DD-r²SCAN predicts that Ca on Ga's site next to Ca on Ga's site in wurtzite GaN in P63mc (in its lowest form at each charge) (remark: not checked against measurements) has a lowest principal value of the elastic dipole (positive if it expands the crystal) (charge -1, Fermi level at the valence band top) of 22.9 eV, a middle principal value of the elastic dipole (positive if it expands the crystal) (charge -1, Fermi level at the valence band top) of 31.9 eV and a highest principal value of the elastic dipole (positive if it expands the crystal) (charge -1, Fermi level at the valence band top) of 32.1 eV. HSE06 gives Ir on In's site in zinc-blende InP in F-43m (in its lowest form at each charge) (remark: the spin is unsure) a lowest principal value of the elastic dipole (positive if it expands the crystal) (charge 0) of -10.4 eV, a middle principal value of the elastic dipole (positive if it expands the crystal) (charge 0) of -5.4 eV and a highest principal value of the elastic dipole (positive if it expands the crystal) (charge 0) of -5.4 eV. r2SCAN gives the (In_Zn–Cu_Zn) defect complex in ZnO (zinc monoxide) (charge-state-specific ground-state geometry) (remark: not checked against measurements) a lowest principal value of the elastic dipole (positive if it expands the crystal) (charge +1, Fermi level at the valence band top) of 5.5 eV, a middle principal value of the elastic dipole (positive if it expands the crystal) (charge +1, Fermi level at the valence band top) of 8.0 eV and a highest principal value of the elastic dipole (positive if it expands the crystal) (charge +1, Fermi level at the valence band top) of 10.6 eV. HSE06 gives the (Sn_Ga–Cu_Ga) defect complex in GaAs (gallium monoarsenide) (charge-state-specific ground-state geometry) a lowest principal value of the elastic dipole (positive if it expands the crystal) (charge 0) of -1.3 eV, a middle principal value of the elastic dipole (positive if it expands the crystal) (charge 0) of 4.6 eV and a highest principal value of the elastic dipole (positive if it expands the crystal) (charge 0) of 4.9 eV. HSE06 gives the (V_O–Ca_La) defect complex in rhombohedral lanthanum aluminium oxide (charge-state-specific ground-state geometry) (remark: rough, as the host's stress is far from linear; the supercell may bias an open shell's anisotropy; not checked against measurements) a lowest principal value of the elastic dipole (positive if it expands the crystal) (charge 0) of -5.2 eV, a middle principal value of the elastic dipole (positive if it expands the crystal) (charge 0) of -3.1 eV and a highest principal value of the elastic dipole (positive if it expands the crystal) (charge 0) of -2.5 eV. HSE06 predicts that the (H_i–S_C) defect complex in diamond (carbon) (charge-state-specific ground-state geometry) has a lowest principal value of the elastic dipole (positive if it expands the crystal) (charge +1, Fermi level at the valence band top) of 19.4 eV, a middle principal value of the elastic dipole (positive if it expands the crystal) (charge +1, Fermi level at the valence band top) of 33.5 eV and a highest principal value of the elastic dipole (positive if it expands the crystal) (charge +1, Fermi level at the valence band top) of 33.5 eV. r2SCAN gives the (V_O–Ga_Ge) defect complex in rutile germanium(IV) oxide (charge-state-specific ground-state geometry) (remark: not checked against measurements) a lowest principal value of the elastic dipole (positive if it expands the crystal) (charge +1, Fermi level at the valence band top) of -0.8 eV, a middle principal value of the elastic dipole (positive if it expands the crystal) (charge +1, Fermi level at the valence band top) of 7.9 eV and a highest principal value of the elastic dipole (positive if it expands the crystal) (charge +1, Fermi level at the valence band top) of 11.6 eV. DD-r²SCAN predicts that the (S_C–B_Si) defect complex in 4H-carborundum (charge-state-specific ground-state geometry) (remark: not checked against measurements) has a lowest principal value of the elastic dipole (positive if it expands the crystal) (charge +1, Fermi level at the valence band top) of -0.3 eV, a middle principal value of the elastic dipole (positive if it expands the crystal) (charge +1, Fermi level at the valence band top) of 3.7 eV and a highest principal value of the elastic dipole (positive if it expands the crystal) (charge +1, Fermi level at the valence band top) of 7.3 eV.